According to DFT-r2SCAN, AlAuNi₂ in Pmmn, No. 59 has a Ni 3d electron count per atom (filled states) of 8.9, an occupied Ni 3d band centre relative to EF of -1.59 eV, an Au 5d electron count per atom (filled states) of 9.6, an occupied Au 5d band centre relative to EF of -5.61 eV, an Al 3p electron count per atom (filled states) of 2.5 and an occupied Al 3p band centre relative to EF of -4.26 eV.
According to r2SCAN+rVV10, U₂NaCs₃Se₆ in C2/m, No. 12 has a Cs 5p electron count per atom (filled states) of 6.0, an occupied Cs 5p band centre relative to EF of -9.46 eV, a U 6d electron count per atom (filled states) of 2.4, a U 5f electron count per atom (filled states) of 2.9, an occupied U 5f band centre relative to EF of -1.01 eV and a Se 4p electron count per atom (filled states) of 4.7.
According to DFT-r2SCAN, SnNiTi in Pnma, No. 62 has a Ti 3d electron count per atom (filled states) of 2.9, an occupied Ti 3d band centre relative to EF of -1.78 eV, a Ni 3d electron count per atom (filled states) of 8.9, an occupied Ni 3d band centre relative to EF of -2.12 eV, a Sn 5s electron count per atom (filled states) of 1.4 and an occupied Sn 5s band centre relative to EF of -8.26 eV.
According to DFT-r2SCAN, SnNi₂Er₆ in Immm, No. 71 has an Er 5d electron count per atom (filled states) of 2.1, an occupied Er 5d band centre relative to EF of -1.74 eV, a Ni 3d electron count per atom (filled states) of 8.8, an occupied Ni 3d band centre relative to EF of -2.19 eV, a Sn 5s electron count per atom (filled states) of 1.3 and an occupied Sn 5s band centre relative to EF of -7.90 eV.
At the DFT-r2SCAN level, AlMn₄SiC₂ in P6̄m2, No. 187 shows a Mn 3d electron count per atom (filled states) of 5.7, an occupied Mn 3d band centre relative to EF of -2.95 eV, an Al 3p electron count per atom (filled states) of 2.4, an occupied Al 3p band centre relative to EF of -3.92 eV, a Si 3p electron count per atom (filled states) of 2.9 and an occupied Si 3p band centre relative to EF of -4.80 eV.
At the DFT-r2SCAN level, PaBa₃F₁₀ in Cmcm, No. 63 shows a F 2p electron count per atom (filled states) of 5.6 and an occupied F 2p band centre relative to the VBM of -6.42 eV.
At the r2SCAN+rVV10 level, C₇H₈IN in P2₁2₁2₁, No. 19 shows an I 5p electron count per atom (filled states) of 4.9 and an occupied I 5p band centre relative to the VBM of -2.26 eV.
According to r2SCAN+rVV10, PuTl₃Sb₂Te₆ in C2/m, No. 12 has a Sb 5s electron count per atom (filled states) of 1.9, an occupied Sb 5s band centre relative to the VBM of -8.70 eV, a Sb 5p electron count per atom (filled states) of 2.6, a Te 5s electron count per atom (filled states) of 1.7, an occupied Te 5s band centre relative to the VBM of -10.90 eV and a Te 5p electron count per atom (filled states) of 4.3.
According to DFT-r2SCAN, MoVAlO₇ in Pnma, No. 62 has an Al 3p electron count per atom (filled states) of 0.6, an occupied Al 3p band centre relative to the VBM of -4.37 eV, a V 3d electron count per atom (filled states) of 2.9, an occupied V 3d band centre relative to the VBM of -3.17 eV, a Mo 4d electron count per atom (filled states) of 3.4 and an occupied Mo 4d band centre relative to the VBM of -3.87 eV.
According to DFT-r2SCAN, InPtPdY in P6̄m2, No. 187 has an In 5s electron count per atom (filled states) of 1.2, an occupied In 5s band centre relative to EF of -6.14 eV, an In 5p electron count per atom (filled states) of 2.1 and an occupied In 5p band centre relative to EF of -3.14 eV.
According to DFT-r2SCAN, AgLa₃ in P4/mmm, No. 123 has a La 5d electron count per atom (filled states) of 2.3, an occupied La 5d band centre relative to EF of -0.96 eV, a La 4f electron count per atom (filled states) of 0.1, an occupied La 4f band centre relative to EF of -0.67 eV, an Ag 4d electron count per atom (filled states) of 9.7 and an occupied Ag 4d band centre relative to EF of -5.01 eV.
According to DFT-r2SCAN, AuIr₃Y₂Ge₄ in P4̄m2, No. 115 has a Ge 4s electron count per atom (filled states) of 1.4, an occupied Ge 4s band centre relative to EF of -9.63 eV, a Ge 4p electron count per atom (filled states) of 2.9 and an occupied Ge 4p band centre relative to EF of -4.11 eV.
At the DFT-r2SCAN level, La6Mg23Bi in Fm-3m shows a Bi 6p electron count per atom (filled states) of 3.6 and an occupied Bi 6p band centre relative to EF of -2.18 eV.
According to DFT-r2SCAN, RhSrO₃ in Pnma, No. 62 has a Rh 4d electron count per atom (filled states) of 7.0, an occupied Rh 4d band centre relative to EF of -3.51 eV, an O 2p electron count per atom (filled states) of 5.0 and an occupied O 2p band centre relative to EF of -3.38 eV.
At the DFT-r2SCAN level, ZnPt₂La in Pmmn, No. 59 shows a Zn 3d electron count per atom (filled states) of 10 and an occupied Zn 3d band centre relative to EF of -7.37 eV.
At the DFT-r2SCAN level, Pa₃Fr₄O₁₀ in I4/mmm, No. 139 shows a Pa 6d electron count per atom (filled states) of 1.7, an occupied Pa 6d band centre relative to EF of -2.71 eV, a Pa 5f electron count per atom (filled states) of 1.5, an occupied Pa 5f band centre relative to EF of -1.37 eV, an O 2p electron count per atom (filled states) of 4.7 and an occupied O 2p band centre relative to EF of -1.47 eV.
According to r2SCAN+rVV10, Cs3YSc2Te6 in C2/m has a Cs 5p electron count per atom (filled states) of 6.0, an occupied Cs 5p band centre relative to the VBM of -9.04 eV, an Y 4d electron count per atom (filled states) of 1.8, a Sc 3d electron count per atom (filled states) of 1.6, a Te 5s electron count per atom (filled states) of 1.8 and an occupied Te 5s band centre relative to the VBM of -10.40 eV.
At the r2SCAN+U level, PbMn7O12 in Im-3 shows an O 2p electron count per atom (filled states) of 5.0 and an occupied O 2p band centre relative to EF of -4.17 eV.
At the r2SCAN+rVV10 level, BaSrPb2Br8 in Pmmm shows a Ba 5p electron count per atom (filled states) of 6.0, an occupied Ba 5p band centre relative to the VBM of -11.16 eV, a Pb 6s electron count per atom (filled states) of 2.0, an occupied Pb 6s band centre relative to the VBM of -6.42 eV, a Pb 6p electron count per atom (filled states) of 1.3 and a Br 4p electron count per atom (filled states) of 5.6.
At the DFT-r2SCAN level, Co₆MgSbAs₃ in P6̄m2, No. 187 shows a Co 3d electron count per atom (filled states) of 8.0, an occupied Co 3d band centre relative to EF of -1.97 eV, a Sb 5s electron count per atom (filled states) of 1.5, an occupied Sb 5s band centre relative to EF of -11.10 eV, a Sb 5p electron count per atom (filled states) of 3.7 and an occupied Sb 5p band centre relative to EF of -4.99 eV.
At the DFT-r2SCAN level, BaMg2In2 in P4/mmm shows a Ba 5p electron count per atom (filled states) of 6.0, an occupied Ba 5p band centre relative to EF of -13.87 eV, an In 5s electron count per atom (filled states) of 1.5, an occupied In 5s band centre relative to EF of -5.41 eV, an In 5p electron count per atom (filled states) of 3.1 and an occupied In 5p band centre relative to EF of -1.77 eV.
At the DFT-r2SCAN level, Ce3WN6 in Cmc21 shows a Ce 5d electron count per atom (filled states) of 1.7, an occupied Ce 5d band centre relative to the VBM of -2.46 eV, a Ce 4f electron count per atom (filled states) of 0.9, an occupied Ce 4f band centre relative to the VBM of -0.91 eV, a W 5d electron count per atom (filled states) of 3.5 and an occupied W 5d band centre relative to the VBM of -3.50 eV.
At the r2SCAN+U level, pyrochlore Co₂Hg₂SF₆ shows a Hg 5d electron count per atom (filled states) of 9.9, an occupied Hg 5d band centre relative to the VBM of -6.59 eV, a Co 3d electron count per atom (filled states) of 7.1, an occupied Co 3d band centre relative to the VBM of -2.27 eV, a S 3p electron count per atom (filled states) of 4.8 and an occupied S 3p band centre relative to the VBM of -4.77 eV.
At the r2SCAN+rVV10 level, C₈H₄Cl₂N₂S₂ in P1̄, No. 2 shows a C 2p electron count per atom (filled states) of 2.6, an occupied C 2p band centre relative to the VBM of -5.77 eV, a H 1s electron count per atom (filled states) of 0.6, an occupied H 1s band centre relative to the VBM of -5.79 eV, a N 2p electron count per atom (filled states) of 3.4 and an occupied N 2p band centre relative to the VBM of -4.40 eV.
At the DFT-r2SCAN level, Hf2MnCu in Fm-3m shows a Hf 5d electron count per atom (filled states) of 3.2, an occupied Hf 5d band centre relative to EF of -2.16 eV, a Mn 3d electron count per atom (filled states) of 6.0, an occupied Mn 3d band centre relative to EF of -1.13 eV, a Cu 3d electron count per atom (filled states) of 9.6 and an occupied Cu 3d band centre relative to EF of -3.64 eV.
At the r2SCAN+rVV10 level, C₇H₁₂O₄ in P1̄, No. 2 shows a C 2p electron count per atom (filled states) of 2.7, an occupied C 2p band centre relative to the VBM of -4.45 eV, a H 1s electron count per atom (filled states) of 0.6, an occupied H 1s band centre relative to the VBM of -4.87 eV, an O 2p electron count per atom (filled states) of 4.7 and an occupied O 2p band centre relative to the VBM of -3.54 eV.
According to DFT-r2SCAN, Sn₂Mn₂Sc₂C in C2/m, No. 12 has a Sn 5p electron count per atom (filled states) of 3.1, an occupied Sn 5p band centre relative to EF of -2.91 eV, a C 2p electron count per atom (filled states) of 3.5 and an occupied C 2p band centre relative to EF of -3.49 eV.
According to r2SCAN+U, Fe₄YLa₃O₁₂ in Pm, No. 6 has a Fe 3d electron count per atom (filled states) of 5.7, an occupied Fe 3d band centre relative to the VBM of -5.48 eV, an O 2p electron count per atom (filled states) of 5.0 and an occupied O 2p band centre relative to the VBM of -2.45 eV.
At the DFT-r2SCAN level, BaSnO3 in R-3 shows an O 2p electron count per atom (filled states) of 5.2 and an occupied O 2p band centre relative to the VBM of -1.48 eV.
According to r2SCAN+U, NaLiCrCl6 in P312 has a Cr 3d electron count per atom (filled states) of 4.4, an occupied Cr 3d band centre relative to EF of -2.36 eV, a Cl 3p electron count per atom (filled states) of 5.5 and an occupied Cl 3p band centre relative to EF of -1.70 eV.
At the r2SCAN+rVV10 level, NpBaKS₄ in I4mm, No. 107 shows a K 3p electron count per atom (filled states) of 6.0, an occupied K 3p band centre relative to the VBM of -13.33 eV, a Ba 5p electron count per atom (filled states) of 6.0, an occupied Ba 5p band centre relative to the VBM of -12.84 eV, a Np 6d electron count per atom (filled states) of 2.8 and a Np 5f electron count per atom (filled states) of 3.9.
According to r2SCAN+U, ScNiF₅ in C2/c, No. 15 has a Ni 3d electron count per atom (filled states) of 8.1, an occupied Ni 3d band centre relative to the VBM of -1.42 eV, a Sc 3d electron count per atom (filled states) of 1.0, an occupied Sc 3d band centre relative to the VBM of -3.42 eV, a F 2p electron count per atom (filled states) of 5.6 and an occupied F 2p band centre relative to the VBM of -2.90 eV.